Computed values

harmonic transition-state theory on RPBE//rev-vdW-DF2 gives the surface reaction SiBr3I(a) → SiBr3(a) + I(a) on the Si termination of TiSi(210) (unit cell axes b < c < a) (remark: it probably has a faster way to split; DFT didn't follow the whole path) a decadic logarithm of the forward rate coefficient in s⁻¹ at 200 °C of 8.8, a decadic logarithm of the forward rate coefficient in s⁻¹ at 300 °C of 9.5, a decadic logarithm of the forward rate coefficient in s⁻¹ at 400 °C of 10.0, a log10 k_b (s⁻¹ per site, unit coverages) at 300 °C of -2.7 and a common logarithm of the reaction probability per molecule striking the surface from the gas at 300 °C of -8.4.
harmonic transition-state theory on r²SCAN+rVV10//rev-vdW-DF2 predicts that AlH2(N(CH3)3)(ads) → AlH(N(CH3)3)(ads) + H(ads) on Cu(111) (remark: the same calculation in rev-vdW-DF2 missed its lab check on barriers) has a decadic logarithm of the forward rate coefficient in s⁻¹ at 200 °C of 12.6, a decadic logarithm of the forward rate coefficient in s⁻¹ at 300 °C of 12.7, a decadic logarithm of the forward rate coefficient in s⁻¹ at 400 °C of 12.8 and a log10 k_b (s⁻¹ per site, unit coverages) at 300 °C of 12.2.
harmonic transition-state theory on RPBE//rev-vdW-DF2 predicts that CHNH2* dissociation to CHNH* + H* at the (110) surface of tungsten has a decadic logarithm of the forward rate coefficient in s⁻¹ at 200 °C of 5.8, a decadic logarithm of the forward rate coefficient in s⁻¹ at 300 °C of 7.1, a decadic logarithm of the forward rate coefficient in s⁻¹ at 400 °C of 8.0 and a log10 k_b (s⁻¹ per site, unit coverages) at 300 °C of -3.5.
harmonic transition-state theory on RPBE//rev-vdW-DF2 predicts that NH3* → NH2* + H* on Ir(111) at a MeCp precoverage of 1.9 nm⁻² (slab cell with a surface area of 1.61 nm²) has a decadic logarithm of the forward rate coefficient in s⁻¹ at 200 °C of 3.2, a decadic logarithm of the forward rate coefficient in s⁻¹ at 300 °C of 4.8, a decadic logarithm of the forward rate coefficient in s⁻¹ at 400 °C of 6.0 and a log10 k_b (s⁻¹ per site, unit coverages) at 300 °C of 7.5.
harmonic transition-state theory on rev-vdW-DF2 gives hydrogen abstraction from H2O* by iPr-amd* yielding OH* and HiPr-amd* on the (0001) surface of cobalt (HiPr-amd: N,N'-diisopropylacetamidine, iPr-amd: N,N'-diisopropylacetamidinate) (remark: this method missed its lab check on barriers) a 200 °C forward rate constant per site at unit coverages, log10(k/s⁻¹) of 8.3, a 300 °C forward rate constant per site at unit coverages, log10(k/s⁻¹) of 8.7, a 400 °C forward rate constant per site at unit coverages, log10(k/s⁻¹) of 9.0 and a log10 k_b (s⁻¹ per site, unit coverages) at 300 °C of 8.4.
harmonic transition-state theory on RPBE//rev-vdW-DF2 gives AlHI* dissociation to AlH* + I* on the RhAl(110) surface exposing both Al and Rh (remark: a bond is so stretched that an adsorbate may be little more than its pieces) a decadic logarithm of the forward rate coefficient in s⁻¹ at 200 °C of 3.8, a decadic logarithm of the forward rate coefficient in s⁻¹ at 300 °C of 5.3 and a decadic logarithm of the forward rate coefficient in s⁻¹ at 400 °C of 6.3.
harmonic transition-state theory on rev-vdW-DF2 gives the CH3OH_ads → CH2OH_ads + H_ads step on the Ru/Si-terminated surface of CsCl-type RuSi(110) (remark: this method missed its lab check on barriers) a decadic logarithm of the forward rate coefficient in s⁻¹ at 200 °C of 2.2, a decadic logarithm of the forward rate coefficient in s⁻¹ at 300 °C of 4.0, a decadic logarithm of the forward rate coefficient in s⁻¹ at 400 °C of 5.3, a log10 k_b (s⁻¹ per site, unit coverages) at 300 °C of 8.1 and a common logarithm of the reaction probability per molecule striking the surface from the gas at 300 °C of -7.4.
harmonic transition-state theory on r²SCAN+rVV10//rev-vdW-DF2 gives H2O_ads + I_ads → HI_ads + OH_ads over MnP-type RhSi(011) with Si termination (cell axes b < a < c) (remark: the same calculation in rev-vdW-DF2 missed its lab check on barriers; a lower minimum lies just before the saddle; the saddle is mainly another motion than the bond's breaking) a 200 °C forward rate constant per site at unit coverages, log10(k/s⁻¹) of 8.0, a 300 °C forward rate constant per site at unit coverages, log10(k/s⁻¹) of 8.7 and a 400 °C forward rate constant per site at unit coverages, log10(k/s⁻¹) of 9.3.
harmonic transition-state theory on optB88-vdW//rev-vdW-DF2 gives HCN* dissociation to CH* + N* at the (0001) surface of ruthenium (remark: the same calculation in rev-vdW-DF2 missed its lab check on barriers) a decadic logarithm of the forward rate coefficient in s⁻¹ at 200 °C of 6.6, a decadic logarithm of the forward rate coefficient in s⁻¹ at 300 °C of 7.7, a decadic logarithm of the forward rate coefficient in s⁻¹ at 400 °C of 8.5, a log10 k_b (s⁻¹ per site, unit coverages) at 300 °C of -2.1 and a common logarithm of the reaction probability per molecule striking the surface from the gas at 300 °C of 0.0.
harmonic transition-state theory on r²SCAN+rVV10//rev-vdW-DF2 gives the elementary step CHNH* → HCN* + H* on the Si-terminated (011) surface of PtSi (axes b < a < c) (remark: the same calculation in rev-vdW-DF2 missed its lab check on barriers) a decadic logarithm of the forward rate coefficient in s⁻¹ at 200 °C of -0.9, a decadic logarithm of the forward rate coefficient in s⁻¹ at 300 °C of 1.8, a decadic logarithm of the forward rate coefficient in s⁻¹ at 400 °C of 3.7 and a log10 k_b (s⁻¹ per site, unit coverages) at 300 °C of -0.3.
harmonic transition-state theory on r²SCAN+rVV10//rev-vdW-DF2 predicts that the reaction cyclo[CH2CH2CH2CH2CH2]* → cyclo[CH2CH2CH2CH2CH]* + H* on Mo/N-terminated β-Mo2N(001) (remark: the same calculation in rev-vdW-DF2 missed its lab check on barriers) has a decadic logarithm of the forward rate coefficient in s⁻¹ at 200 °C of 6.2, a decadic logarithm of the forward rate coefficient in s⁻¹ at 300 °C of 7.3, a decadic logarithm of the forward rate coefficient in s⁻¹ at 400 °C of 8.1, a log10 k_b (s⁻¹ per site, unit coverages) at 300 °C of 4.6 and a common logarithm of the reaction probability per molecule striking the surface from the gas at 300 °C of -2.3.
harmonic transition-state theory on r²SCAN+rVV10//rev-vdW-DF2 gives the reaction CO* → C* + O* on Si-terminated C54-TiSi2(111) precovered with 13.2 Si per nm² (slab cell with a surface area of 1.36 nm²) (remark: the same calculation in rev-vdW-DF2 missed its lab check on clean surfaces' barriers; the surface itself rearranges; the search may have missed a lower arrangement of the layer) a decadic logarithm of the forward rate coefficient in s⁻¹ at 200 °C of 12.2, a decadic logarithm of the forward rate coefficient in s⁻¹ at 300 °C of 12.4, a decadic logarithm of the forward rate coefficient in s⁻¹ at 400 °C of 12.5, a log10 k_b (s⁻¹ per site, unit coverages) at 300 °C of -2.5 and a common logarithm of the reaction probability per molecule striking the surface from the gas at 300 °C of 0.0.
harmonic transition-state theory on r²SCAN+rVV10//rev-vdW-DF2 predicts that the reaction CH3C(C)OH* → CH2C(C)OH* + H* on Rh(211) (remark: the same calculation in rev-vdW-DF2 missed its lab check on barriers; the slab's lower magnetic state isn't used) has a decadic logarithm of the forward rate coefficient in s⁻¹ at 200 °C of 10.3, a decadic logarithm of the forward rate coefficient in s⁻¹ at 300 °C of 10.7, a decadic logarithm of the forward rate coefficient in s⁻¹ at 400 °C of 10.9 and a log10 k_b (s⁻¹ per site, unit coverages) at 300 °C of 7.0.
harmonic transition-state theory on rev-vdW-DF2 gives H loss from cyclic CH(SiH)CHCHCHCH* to cyclic CH(Si)CHCHCHCH* and adsorbed H on Si-terminated TaSi2(10-12) (remark: this method missed its lab check on barriers) a decadic logarithm of the forward rate coefficient in s⁻¹ at 200 °C of 13.0, a decadic logarithm of the forward rate coefficient in s⁻¹ at 300 °C of 13.0, a decadic logarithm of the forward rate coefficient in s⁻¹ at 400 °C of 13.1 and a log10 k_b (s⁻¹ per site, unit coverages) at 300 °C of 11.0.
harmonic transition-state theory on RPBE//rev-vdW-DF2 predicts that the elementary step CH2CH* + * → C2H2* + H* on tetragonal MoSi2(112) with Si termination (remark: the surface itself rearranges) has a decadic logarithm of the forward rate coefficient in s⁻¹ at 200 °C of -5.2, a decadic logarithm of the forward rate coefficient in s⁻¹ at 300 °C of -2.2, a decadic logarithm of the forward rate coefficient in s⁻¹ at 400 °C of -0.1 and a log10 k_b (s⁻¹ per site, unit coverages) at 300 °C of 0.4.
harmonic transition-state theory on RPBE//rev-vdW-DF2 gives the reaction Al(CH3CH(CH2)CH3)2(EtCp)* → Al(CH3CH(CH2)CH3)2* + (EtCp)* on Al-terminated RuAl(100) (remark: no saddle, and the path may rise further) a decadic logarithm of the forward rate coefficient in s⁻¹ at 200 °C of 11.4, a decadic logarithm of the forward rate coefficient in s⁻¹ at 300 °C of 11.5, a decadic logarithm of the forward rate coefficient in s⁻¹ at 400 °C of 11.6, a log10 k_b (s⁻¹ per site, unit coverages) at 300 °C of 8.7 and a common logarithm of the reaction probability per molecule striking the surface from the gas at 300 °C of -9.1.